DFT results

crystal	symmetry	case	functional	remark	result
Si(100)-(2×1) with every dimer capped by one OH and one H, the OH groups aligned on one side of the row	-	surface Si atom (bonded to H and 2 Si, and to C of the adsorbate; 1.4 Å below the adsorbate-free surface's top heavy atom) beside reacted CH2 (inserted into a surface Si-Si bond), coverage = 0.85/nm2	r2SCAN ΔSCF on r2SCAN+rVV10 geometries	the surface is metastable, as it has a lower form; other products may be lower	core-level Si 2p3/2 binding energy (from the vacuum level of the adsorbate-free surface, calibrated to one measured line) 104.10 eV; core-level Si 2p3/2 binding-energy shift (relative to the substrate's own line) 0.53 eV; initial-state part of the Si 2p3/2 shift (relative to the substrate's own line) 0.02 eV; final-state (screening) part of the Si 2p3/2 shift (relative to the substrate's own line) 0.51 eV
hafnium zirconate	Pc	N(O), O site, CN = 2 Hf + 1 Zr, ⟨d⟩ = 2.11 Å, M = 1 μB (q = +2) and 0 μB (q = +1), metastable geometry for q = +2	HSE06	-	transition level above valence band (+2/+1) 1.62 eV; transition level below conduction band (+2/+1) 4.00 eV
CH3CH2OH adsorbed on the Ru(0001) surface precovered with 5.9 × 10^14 Cl atoms/cm²	-	periodic surface cell of 1.02 square nanometres	optB88-vdW//rev-vdW-DF2	the same calculation in rev-vdW-DF2 missed its lab check on clean surfaces	adsorption energy (negative if bound) -1.12 eV; change in adsorption energy from the clean surface (positive if weaker) -0.24 eV
the second transition state in the aqueous cleavage of the Hf-O bond of Hf(OH)F2-OHf(OH)3 (a cluster model of HfO2) by H3PO4	-	3 further explicit waters, etchant at 1 mol/L, a path on which the metal first binds the new group; at this point: H transfer	B3LYP-D4/C-PCM	-	Hf-O distance (bond to the leaving group) 2.303 Å; magnitude of the imaginary frequency 511 cm-1
F on O's site in amorphous Ga-Zn oxide (Ga:Zn = 1:1)	-	at an O site originally bonded to Ga at 1.92 Å, Ga at 1.96 Å, Zn at 2.00 Å, Zn at 2.21 Å	DD-PBE0	a learned potential made the glass; not checked against measurements; one site in one model	transition level below conduction band (+1/-1) 0.20 eV
gas-phase reaction RhCl(PF3)2 + NH3 → Rh(NH2)(PF3)2 + HCl	-	-	PBE0-D3(BJ)	not checked against measurements	reaction entropy at 298 K and 1 bar -9 J/(mol K)
pristine MgO (100) facet	-	surface Mg atom (bonded to 5 O, and to N of the adsorbate; 0.1 Å above the adsorbate-free surface's top heavy atom) beside intact adsorbed SiH3(NMe2), coverage = 0.71/nm2	PBEsol ΔSCF on r2SCAN+rVV10 geometries	its lab check passed, but had no case like this	core-level Mg 2p3/2 binding-energy shift (relative to the substrate's own line) 0.61 eV
Ga-Zn-O in the amorphous phase (Ga:Zn at. ratio 1:5)	-	O atom (bonded to 4 Zn; 2.84 Å from the defect) at an O vacancy with one H 2.8 Å away (charge -1; as H on metal; the missing O was bonded to 1 Ga and 2 Zn; the metals nearest to the vacant site are Zn at 1.5 Å, Ga at 1.6 Å, Zn at 1.9 Å, Zn at 3.2 Å and Zn at 3.5 Å)	r2SCAN	not checked against measurements; a learned potential made the glass; metals trap two of the electrons, and in HSE06 such forms are almost never as stable as charge +1; without the cell's charged background, about 0.2 eV higher per unit of positive charge; with the core hole its sign may differ	initial-state O 1s binding-energy shift (relative to its element's mean in the defect-free film) -0.12 eV; initial-state O 1s binding-energy shift (relative to the same atom without the defect) 0.12 eV
splitting of the germanium model compound GeH2(GeH3)-GeH3 at the Ge-Ge bond by the HF2⁻ anion in water	-	with 4 extra water molecules treated explicitly, 1 mol L⁻¹ etchant, direct pathway involving no adduct	r2SCAN-D4/SMD//B3LYP-D4	this method missed its lab check	Gibbs energy of the reactant complex relative to the separated reactants (25 °C) 26.6 kJ/mol; Gibbs energy of the intermediate relative to the separated reactants (with the bond broken and a new group on the center, 25 °C) 138.7 kJ/mol
A-lanthanum(III) oxide	-	Zn(La), charge +1, spin 1, about Cs symmetry, nucleus: La with 7 O at 2.30 to 2.70 Å, 2.7 Å from the atom with the most spin, mean of 2 alike	PBEsol on HSE06 geometries	a lower, rearranged state exists	net spin on the atom (in its Voronoi cell) 0.010 electrons
α-quartz SiO2(0001) surface with 9.7 F atoms/nm²	-	etch step (*O)SiF3 + *Si-F → *O-*Si + SiF4(g) (SiF4 leaving, with a neighbour's F; once the site has reacted with 1 HF), lateral cell size: 1.44 nm²	rev-vdW-DF2//r2SCAN+rVV10	not checked against measurements; the atom is taken from another neighbour than the equation's	reaction energy (to the separated products, at the best site found) 1.93 eV
zircon-type ZrSiO4	-	(N(O) + P(Si)) complex, ground-state structure at each charge state q	r2SCAN	the supercell may bias an open shell's anisotropy; not checked against measurements	lowest principal value of the elastic dipole (positive if it expands the crystal) (charge +1, Fermi level at the valence band top) -2.4 eV; middle principal value of the elastic dipole (positive if it expands the crystal) (charge +1, Fermi level at the valence band top) 0.2 eV; highest principal value of the elastic dipole (positive if it expands the crystal) (charge +1, Fermi level at the valence band top) 3.1 eV
a-Ga2O3	-	Ga atom (bonded to 5 O; 3.99 Å from the defect) at an O vacancy (charge 0; the missing O was bonded to 3 Ga; nearest metals Ga at 1.4 Å, Ga at 1.5 Å, Ga at 2.3 Å, Ga at 3.3 Å and Ga at 3.3 Å)	r2SCAN	such values missed their lab check; a learned potential made the glass	quadrupole coupling C_Q of ⁷¹Ga -13.7 MHz; field-gradient asymmetry η 0.80
Cl on O's site in amorphous Ga-Zn oxide (Ga:Zn = 5:1)	-	mean over sites	HSE06	a learned potential made the glass; not checked against measurements; the sites that gave a value needn't be typical	reaction energy of filling the O vacancy (negative if favourable) (from ½Cl2, charge +2 when empty and +1 when filled, Fermi level at the conduction band minimum) -1.66 eV
amorphous In-Ga-Zn-O (In:Ga:Zn = 1:3:2)	-	Ga atom (bonded to 5 O; 3.63 Å from the defect) at interstitial H (charge -1; as a hydroxyl; nearest metals Ga at 2.3 Å, Zn at 2.5 Å, Zn at 3.0 Å, In at 3.2 Å and Zn at 3.4 Å)	r2SCAN	such values missed their lab check; a learned potential made the glass; metals trap two of the electrons, and in HSE06 such forms are almost never as stable as charge +1	quadrupole coupling C_Q of ⁷¹Ga -20.2 MHz; field-gradient asymmetry η 0.45
product complex for the gas-phase protonolysis reaction ScCl3 + HBr → ScBrCl2 + HCl	-	in the singlet electronic state	r2SCAN-D4//ωB97X-D3(BJ)	not checked against measurements	enthalpy at 298 K relative to the separated reactants -60.7 kJ/mol
amorphous In-Ga-Zn oxide (In:Ga:Zn = 2:3:1)	-	In atom (neighbours O at 2.05, 2.09, 2.13, 2.15 and 2.16 Å; nearest metal Zn at 3.03 Å; 2.49 Å from the defect) at an O vacancy holding one H (charge 0; as H on metal; the missing O was bonded to 1 In and 2 Ga; nearest metals Ga at 1.8 Å, Ga at 2.0 Å, In at 2.5 Å, In at 2.6 Å and Ga at 3.5 Å)	HSE06 on r2SCAN geometries	not checked against measurements; a learned potential made the glass; it may ionize in a larger cell; this method's Ga and In couplings were 30 to 70% too small in two measured radicals; the isotropic part lacks core polarization; this form is never the stable one in HSE06	isotropic ¹¹⁵In hyperfine coupling 153 MHz; principal ¹¹⁵In hyperfine value (smallest in size) 152 MHz; principal ¹¹⁵In hyperfine value (middle in size) 152 MHz; principal ¹¹⁵In hyperfine value (largest in size) 155 MHz
sinoite (disilicon dinitride oxide)	-	(B(Si) + O(N)) complex, ground-state structure at each charge state q	HSE06	not checked against measurements	transition level above valence band (+1/0) 0.02 eV; pressure coefficient of the transition level's height above the valence band (+1/0) 7 meV/GPa; pressure coefficient of the transition level's depth below the conduction band (+1/0) 51 meV/GPa
In2O3 (cubic, Ia-3) with a substitutional Ti content of 4.8×10²⁰/cm³ (1.56% of In lattice sites)	-	neutral dopants periodically arranged on sites of symmetry 2 with 6-fold oxygen coordination, undoped lattice constants from r2SCAN, SOC omitted	TASK on r2SCAN geometries	the same calculation in HSE06 missed its lab check; another form is close in energy, and other methods may prefer it	calculated change in the band gap (undoped host with as many electrons in jellium) -0.025 eV; rise of the absorption edge (undoped host with as many electrons in jellium) 0.746 eV; optical effective mass (undoped host with as many electrons in jellium) 0.344 m_e; unscreened plasma energy (undoped host with as many electrons in jellium) 1.38 eV
ZnInGaO4	R3m	Ba on Zn's site	HSE06	the host's gap may be too narrow	transition level above valence band (+1/0) 0.16 eV; transition level below conduction band (+1/0) 2.90 eV
amorphous In-Ga-Zn oxide (In:Ga:Zn = 1:3:6)	-	O atom (bonded to 1 Ga and 3 Zn; 2.59 Å from the defect) at an O vacancy with one H 2.3 Å away (charge -1; as H on metal; the missing O was bonded to 1 Ga and 3 Zn; the metals nearest to the vacant site are Ga at 1.5 Å, Zn at 1.7 Å, Zn at 1.7 Å, Zn at 2.6 Å and In at 3.4 Å)	HSE06 on r2SCAN geometries	such values missed their lab check; a learned potential made the glass; metals trap two of the electrons, and in HSE06 such forms are almost never as stable as charge +1	quadrupole coupling C_Q of ¹⁷O -2.59 MHz
alpha-aluminium oxide	R-3c	(Ge(Al) + Zn(Al)) complex, charge -1, spin 1/2, about C3 symmetry, nucleus: Al with 6 O at 1.83 to 2.00 Å, 3.46 Å from the atom with the most spin, mean of 3 alike	PBEsol on HSE06 geometries	this charge is never the stable one	quadrupole coupling eQVzz/h of ²⁷Al 2.16 MHz; net spin on the atom (in its Voronoi cell) 0.003 electrons
Ta segregated at the Σ9 (221)[1-10] symmetric tilt grain boundary in fcc Rh	-	solute on the Rh site 0.6 Å away from the interface plane, boundary area of 0.87 nm² per solute atom	r2SCAN	this method missed its lab check	segregation energy from a substitutional site in bulk Rh (negative if bound) 0.29 eV
monoclinic-phase HfO2 (-111), bare prior to replacing O with 2 Br (5.3 per square nanometre)	-	recoil ejection of HfBr2 from the surface, E_recoil = 12.2 eV applied to HfBr2 as a whole along the outward surface normal, 3 Hf-Br and 1 Hf-O surface bonds, Hf 2.07 Å below the topmost atom, 1.31 nm² cell, 0 K, single trajectory, desorbing fragment = kicked atoms and any ligands dragged along, minus those lost	r2SCAN molecular dynamics	may be off, as the trajectory didn't conserve energy well	greatest force pulling the departing fragment back 6.87 eV/Å; rise of the departing fragment at the greatest force 1.05 Å
O diffusion along the Σ11 (113)[1-10] symmetric tilt grain boundary in fcc Ag	-	-	PBEsol	the same calculation in r2SCAN missed its lab check	segregation energy from its most stable site in bulk Ag (negative if bound) -0.63 eV
Ta2N	P-31m	Ge migration by the interstitial mechanism	RPBE on r2SCAN geometries	not checked against measurements; a lower, disordered structure isn't counted	migration barrier (within the (001) plane) 1.67 eV; migration barrier (in all three dimensions) 2.17 eV; solution energy at the highest saddle (against bulk Ge) 6.94 eV; energy of the true interstitial above the lowest form, where it takes a host atom's site 0.43 eV; migration barrier as a true interstitial, never resting on a host atom's site 1.24 eV
Zr(CH3)2* → Zr(CH3)* + CH3* step on Al-terminated D0₂₃ ZrAl3(110)	-	-	rev-vdW-DF2	this method missed its lab check; the saddle has no imaginary mode on a rigid slab	activation barrier from the adsorbed reactant 0.98 eV
silicon (001)-2x1 passivated with hydrogen except at the sites involved	-	reaction GeCl3* + H* → GeCl2* + HCl(g) (elimination from an adsorbed fragment; the group's Cl leaves with the other site's H) at neighbouring atoms of two dimers in one row (Ge-GeCl3 and Ge-H), computational cell spanning 2.36 nm^2	HSE06-D3(BJ)//r2SCAN+rVV10	not checked against measurements; the path ends above the lowest product, and the step's own rise may be far lower; the path's product lies well above the lowest	overall barrier (largest rise from any state to a later one, desorption included) 2.41 eV
gallium monoarsenide	-	(Be(Ga) + S(As)) complex, charge 0, atom: As with 1 Be at 2.30 Å and 3 Ga at 2.44 to 2.46 Å, 2.3 Å from the defect	HSE06 ΔSCF on r2SCAN geometries	such values missed their lab check; one k-point can split like atoms by about 0.3 eV	core-level As 3d binding-energy shift (relative to the perfect crystal) -0.22 eV
W(001)/orthorhombic Hf0.5Zr0.5O2/W(001) stack	-	W atom (bonded to 1 F at 2.20 Å and 7 W at 2.60 to 3.28 Å; bonded to the added F; in the electrode's outer plane that the polarization points towards) at F on O's site (2.1 Å into the orthorhombic Hf0.5Zr0.5O2 from the electrode's outer plane that the polarization points towards) in a stack	r2SCAN ΔSCF	atoms' shifts narrowly missed their lab check; one small model of the interface	core-level W 4f7/2 binding energy (from the Fermi level, calibrated to one measured line) 30.80 eV; core-level W 4f binding-energy shift (relative to the mean line inside the electrode without the defect) -0.16 eV
β-Si3N4(0001) (NH2: 6.0 nm⁻², NH: 6.0 nm⁻²)	-	band of the symmetric C-H stretch of CH2 bonded to C and Si (mixed with the symmetric C-H stretch of CH3 bonded to O; one mode per cell) at the reacting site after the step N-H* + Si(nPr)(OMe)3 → N-Si(nPr)(OMe)2* + MeOH, slab model with a cell area of 1.5 nm²	PBEsol	not checked against measurements; the product may have lower forms; rough, from few k-points	infrared intensity (per cell, summed over both in-plane directions) 9.2 km/mol
zirconium(III) nitride	Fm-3m	S trapped at a vacancy of N, S in 6-fold Zr coordination	r2SCAN	not checked against measurements; the lowest interstitial has a host atom off its site, which may take a high barrier to reach; in the undisturbed crystal it would dissolve less, bind to vacancies much more strongly and perhaps move faster; the small cell strains the interstitial, raising its energy	binding energy of interstitial S to the vacancy (positive if they attract, without zero-point energy) 5.85 eV; binding energy of interstitial S to the vacancy (positive if they attract, with zero-point energy) 5.85 eV